DFT results

| crystal | system | functional | remark | result |
|---|---|---|---|---|
| m-hafnia | silver at the hafnium position, net spin moment: 0 μB for charge -1, 1 μB for charge -2 | HISS | the host also self-traps holes; such values missed their lab check | vertical optical emission energy, defect to valence band, charge -2 before capture 1.12 eV; vertical valence-band-to-defect transition energy, initial charge -1 3.87 eV |
| beta-silicon nitride | tantalum at the silicon position, net spin moment: 0 μB for charge -1, 1 μB for charge -2 | DD-r²SCAN | the spin is unsure; such values missed their lab check | vertical transition energy for radiative electron capture, initial charge state -1 0.47 eV; vertical excitation energy from the defect level to the CBM, initial charge state -2 2.06 eV; vertical optical emission energy, defect to valence band, charge -2 before capture 4.89 eV; vertical valence-band-to-defect transition energy, initial charge -1 6.48 eV |